DFT results

Within HSE06, sulvanite-type Cu₃NbTe₄ is found to have a calculated smallest direct gap of 2.04 eV.
HgTe (C2/c, no. 15) was studied in HSE06, where its calculated smallest direct gap equals 1.29 eV. In experiments on HgTe (F-43m), the band gap is 0.0 eV (300 K).